Computed values

At the r2SCAN+rVV10//rev-vdW-DF2 level, Al(MeCp)I adsorbed on Al-terminated D023-ZrAl3(110) (remark: the same calculation in rev-vdW-DF2 missed its lab check; some starts fell apart, so it may be short-lived) shows a formation energy relative to Al(s), CH₄(g), HI(g) and H₂(g) of 4.26 eV.

According to optB88-vdW//rev-vdW-DF2, BH2 adsorbed on Ir(211) precovered with 3.7 B per nm² (1.09 nm² cell) (remark: the same calculation in rev-vdW-DF2 missed its lab check on clean surfaces; an adsorbed state may be short-lived) has a ΔE_form (ref. BH₃(g) and H₂(g)) of -2.00 eV and a ΔE_ads relative to the clean surface (positive = weaker adsorption) of 0.22 eV.

According to RPBE//rev-vdW-DF2, CH₃CHOH on Ru(0001) with 1.9 chd nm⁻² preadsorbed (1.59 nm² cell, chd: 1,3-cyclohexadiene) (remark: the same calculation in rev-vdW-DF2 missed its lab check on clean surfaces) has an E_form (ref. CH₄(g), H₂O(g), H₂(g)) of 2.80 eV.

At the HSE06 hybrid DFT level, a C vacancy near the interface of nitrided SiO2 on the polar faces of 4H-SiC (1.3 Å into the 4H-SiC from interface 1, the Si face, (0001), of 4H-SiC against nitrided SiO2, at a site bonded to 4 Si, Fermi level at the VBM of 4H-SiC, against graphite) (remark: one site in one model; the defect moves or rebonds away from this site; not checked against measurements) shows a formation energy (q = +2) of 0.61 eV and a formation energy (q = +1) of 2.22 eV.

According to r2SCAN+rVV10//rev-vdW-DF2, SiCl₃(ads) on NbSi₂(101̄2) with Si termination and a precoverage of 3.9 Si/nm² (1.53 nm² surface supercell) (remark: the same calculation in rev-vdW-DF2 missed its lab check on clean surfaces; the surface itself rearranges; the search may have missed a lower arrangement of the layer) has an E_form (ref. HCl(g), SiH₄(g), H₂(g)) of -3.59 eV and a ΔE_ads relative to the clean surface (positive = weaker adsorption) of -0.29 eV.

According to optB88-vdW//rev-vdW-DF2, SiF2N(CH3)2 adsorbed on Si/Ti-terminated C54-TiSi2(131) (axes a < b < c) (remark: the same calculation in rev-vdW-DF2 missed its lab check) has an E_form relative to CH₄, NH₃, SiH₄, HF and H₂ gases of -3.31 eV.

At the HSE06+D3(BJ) level, H_i near the a-SiO₂/1L-MoS₂ interface (0.4 Å into the monolayer MoS2 from interface 1, bonded to 1 O at charge +1, bonded to 1 S at charge -1, Fermi level at the VBM of monolayer MoS2, against H2 molecules) (remark: one site in one model; not checked against measurements) shows a formation energy (q = 0) of 1.43 eV and a formation energy (q = -1) of 3.31 eV.

According to r2SCAN+rVV10//rev-vdW-DF2, H/TaSi₂(101̄2) (adatom, Si-terminated surface, preadsorbed CH₃O at 7.9 nm⁻²) (1.53 nm² surface supercell) (remark: the same calculation in rev-vdW-DF2 missed its lab check on clean surfaces; the surface itself rearranges; the layer rearranges into a lower form than its reference; the layer has a lower arrangement that the search missed; the search may have missed a lower arrangement of the layer; may include a further rebuilding of the surface) has a formation energy relative to H₂(g) of -0.47 eV and a ΔE_ads relative to the clean surface (positive = weaker adsorption) of -0.01 eV.

At the RPBE//rev-vdW-DF2 level, atomic O adsorbed on Mo(110) precovered with 1.8 CH2CHCHCH2 per nm² (1.12 nm² cell) (remark: the same calculation in rev-vdW-DF2 missed its lab check on clean surfaces; the layer has a lower arrangement that the search missed) shows a ΔE_form (ref. H₂O(g) and H₂(g)) of -1.46 eV and a ΔE_ads relative to the clean surface (positive = weaker adsorption) of -0.05 eV.

According to rev-vdW-DF2, CH3C(CH2)CH2 adsorbed on Al/Cu-terminated η2-CuAl(001) (axes b < c < a) (remark: this method missed its lab check) has a ΔE_form (ref. CH₄(g) and H₂(g)) of 2.34 eV.

At the rev-vdW-DF2 level, SiH₂I on NiSi(111) with mixed Ni/Si termination and an iPr-amd precoverage of 1.3 per nm² (1.54 nm² cell, iPr-amd: N,N'-diisopropylacetamidinate) (remark: this method missed its lab check on clean surfaces) shows an E_form (ref. SiH₄(g), HI(g), H₂(g)) of -1.62 eV.

At the rev-vdW-DF2 level, OOH on O-precovered Rh(111) (11.9 O/nm²) (1.01 nm² surface supercell) (remark: this method missed its lab check on clean surfaces; the layer rearranges into a higher form than its reference, and a lower one may exist; an adsorbed state may be short-lived) shows a ΔE_form (ref. H₂O(g) and H₂(g)) of 3.93 eV.

At the optB88-vdW//rev-vdW-DF2 level, SiH2CH3 adsorbed on Si-terminated CoSi2(111) precovered with 2.7 Me-amd per nm² (1.49 nm² cell, Me-amd: N,N'-dimethylacetamidinate) (remark: the same calculation in rev-vdW-DF2 missed its lab check on clean surfaces; an adsorbed state may be short-lived; the layer has a lower arrangement that the search missed) shows an E_form (ref. CH₄(g), SiH₄(g), H₂(g)) of -0.77 eV.

At the optB88-vdW//rev-vdW-DF2 level, the Pt(CH₂)(CH₃)(CO)₂/Pt(111) adsorption system (remark: the same calculation in rev-vdW-DF2 missed its lab check; a bond is so stretched that an adsorbate may be little more than its pieces; a ligand is bound by another atom than usual) shows a formation energy relative to Pt(s), CH₄(g), H₂O(g) and H₂(g) of 3.58 eV.

According to HISS, a Ge vacancy near the interface of SiO2 on Si0.75Ge0.25(110) strained to Si (4.8 Å into the Si0.75Ge0.25 from interface 1, at a site bonded to 1 Ge + 3 Si, Fermi level at the VBM of Si0.75Ge0.25, against Ge) (remark: one site in one model; a nearby site is lower; a lower state of another sort isn't counted; not checked against measurements) has a formation energy (q = 0) of 4.00 eV.

According to HSE06 hybrid DFT, O_i near the a-HfO₂/a-Al₂O₃ interface (3.1 Å into the amorphous HfO₂ layer from interface #1, charge-+2 geometry bonded to 2 Hf + 1 O, charge--2 geometry bonded to 3 Hf, EF at a-HfO₂ VBM, against the O₂ molecule) (remark: one site in one model; not converged with the cell's size; not checked against measurements) has a formation energy (q = +2) of -0.79 eV.

According to r2SCAN+rVV10//rev-vdW-DF2, PF2 adsorbed on Al/Ru-terminated RuAl(110) (remark: the same calculation in rev-vdW-DF2 missed its lab check; the slab's lower magnetic state isn't used) has an E_form (ref. HF(g), PH₃(g), H₂(g)) of -3.37 eV.

At the HSE06 hybrid DFT level, an N vacancy near the SiO₂/polar-GaN interfaces (3.2 Å into the GaN from interface 2, the N face, (000-1), of GaN against SiO2, at a site bonded to 4 Ga, Fermi level at the VBM of GaN, against N2 molecules) (remark: one site in one model; not converged with the cell's size; not checked against measurements) shows a formation energy (q = +3) of -0.91 eV and a formation energy (q = +2) of 0.02 eV.

At the RPBE//rev-vdW-DF2 level, Ta(CH3O)4(NH3) adsorbed on N-terminated ε-TaN(10-11) (remark: the same calculation in rev-vdW-DF2 missed its lab check) shows a ΔE_form, energy zero set by solid Ta and CH₄, H₂O, NH₃ and H₂ gases of 0.18 eV.

At the r2SCAN meta-GGA level, O-vacancy defect near the interface of an amorphous Y₂O₃ film on amorphous SiO₂ (2.7 Å into a-Y₂O₃ from interface 1, 4 Y neighbors (EF = E_VBM of a-Y₂O₃, μ set by O₂ molecules)) (remark: one site in one model; not converged with the cell's size; not checked against measurements) shows a formation energy (q = -2) of 14.54 eV.

According to HSE06 hybrid DFT, F at an interstitial site in amorphous In-Ga-Zn oxide (In:Ga:Zn = 2:1:2 at. ratio) (site where it relaxes to a fluoride ion in the -1 charge state, F coordinated to two Zn (1.94, 2.15 Å) and one In (2.36 Å), Fermi level at the CBM, referenced to ½F₂) (remark: a learned potential made the glass; not checked against measurements; one site in one model; includes a lasting rearrangement of the glass) has a defect formation energy, q = -1 of -3.25 eV.

At the rev-vdW-DF2 level, SiHCl₂ adsorbed on Ni-terminated δ-Ni₂Si(100) (axes b < a < c) precovered with 5.7 Cl per nm² (1.05 nm² surface supercell) (remark: this method missed its lab check on clean surfaces; the layer rearranges into a higher form than its reference, and a lower one may exist) shows an E_form (ref. HCl(g), SiH₄(g), H₂(g)) of -2.79 eV and a ΔE_ads relative to the clean surface (positive = weaker adsorption) of 0.59 eV.

According to HISS, oxygen interstitial close to the SiO₂/Si₃N₄ interface (3.0 Å into the amorphous SiO2 from interface 1, bonded to 2 Si at charge 0, bonded to 2 Si at charge -2, Fermi level at the VBM of amorphous Si3N4, against O2 molecules) (remark: one site in one model; its depth differs with its charge; not checked against measurements) has a formation energy (q = -1) of 3.09 eV.

According to r2SCAN+rVV10//rev-vdW-DF2, Ni(CH3CH(CH2)NCHCHNCH(CH3)CH3) adsorbed on Al-terminated NiAl(100) (remark: the same calculation in rev-vdW-DF2 missed its lab check) has a formation energy relative to Ni(s), CH₄(g), NH₃(g) and H₂(g) of 4.98 eV.

At the r2SCAN meta-GGA level, near-interfacial nitrogen vacancy in the Si₃N₄/Si(111) system (a-Si₃N₄, 1.2 Å from interface 1, 3-Si-bonded site, EF at Si VBM, chemical potential from the N₂ molecule) (remark: one site in one model; not checked against measurements) shows a formation energy (q = 0) of 4.14 eV and a formation energy (q = -1) of 4.06 eV.